Simulation summary

Crystal; Space group; System; measured; Method; Remark; Surface energy γ [J/m²]
beta-cristobalite silica(110) slab; I-42d, tetragonal; 7.1 Å film; SiO2 (amorphous): mean surface energy = 0.259 J/m² (296 K, heat of solution); GGA-PBE; doubtful: it includes the strain energy of another functional's geometry; 1.9
CoNi6; C2/m; (100) surface, 5.0 Å film; -; MEAM (force field); -; 1.9
Nb2AsP; Imm2; (100) surface, 6.7 Å film; -; PW91; doubtful: it includes the strain energy of another functional's geometry; 2.3
B2 cobalt aluminide(110) slab; -; 18.1 Å film; -; PBE+D2; doubtful: it includes the strain energy of another functional's geometry; 2.8
HfZr2Ni3Al3(010) slab; Amm2, orthorhombic; 17.7 Å film; -; SevenNet-l3i5 (machine-learned potential); -; 1.7
Cs3HF2(001) slab; Immm, orthorhombic; 6.4 Å film; -; r²SCAN; -; 0.3
gamma-nickel(111) slab; -; 8.0 Å film; Ni (Fm-3m): mean surface energy = 2.28 J/m²; AM05; -; 2.6
ZrTiN2(110) slab; P4/mmm, tetragonal; 8.8 Å film; -; GGA-PBE; doubtful: it includes the strain energy of another functional's geometry; 1.2
LaCo2GeSi(100) slab; I4mm, tetragonal; 8.0 Å film; -; GGA-PBE; -; 1.4
yttrium niobate (YNbO4); P21, monoclinic; (100) facet, 5.1 Å film; -; GGA-PBE; doubtful: it includes the strain energy of another functional's geometry; 0.9
orthorhombic osmium diboride(100) slab; Pmmn, orthorhombic; 5.7 Å film; -; PET-OMAD-S (machine-learned potential); -; 2.7
FeSi-type cobalt monosilicide(001) slab; -; 4.4 Å film; -; PET-MAD-S 1.6 (machine-learned potential); -; 2.1
HfPtGe2; Pmn21; (100) surface, 7.6 Å film; -; BLYP; doubtful: it includes the strain energy of another functional's geometry; 0.8
hexagonal germanium dioxide(0001) slab; -; 7.6 Å film; -; WC; doubtful: it includes the strain energy of another functional's geometry; 0.8
indium bismuthide (InBi); P4/nmm, tetragonal; (001) facet, 10.0 Å film; -; LDA; doubtful: it includes the strain energy of another functional's geometry; 0.3
lead chromate (PbCrO4); P21/c, monoclinic; (001) facet, 6.9 Å film; -; AM05; doubtful: it includes the strain energy of another functional's geometry; 0.2
TiGeSi(010) slab; Fdd2, orthorhombic; 10.8 Å film; -; PET-OMat-S (machine-learned potential); -; 1.5
Hf3ZrN4; R-3m; (11-20) surface, 4.8 Å film; -; GGA-PBEsol; -; 3.1
PtPdSi2(010) slab; Pmc21, orthorhombic; 5.9 Å film; -; GGA-PBE; doubtful: it includes the strain energy of another functional's geometry; 2.0
FeTi2S2Se2; C2/m; (001) surface, 5.2 Å film; -; GGA-PBE; doubtful: it includes the strain energy of another functional's geometry; 1.1
L10 AuAg(110) slab; P4/mmm, tetragonal; 12.3 Å film; -; GGA-PBE; -; 0.9
sodium thallide (NaTl); Pm-3m, cubic; (110) facet, 16.3 Å film; -; PBE+D3(BJ); doubtful: it includes the strain energy of another functional's geometry; 0.5
Pd2GeSi; Pmn21; (100) surface, 5.2 Å film; -; GGA-PBE; -; 1.1
KSrCO3F(11-20) slab; P-6m2, hexagonal; 10.5 Å film; -; r²SCAN+D3(BJ)-ATM; -; 0.6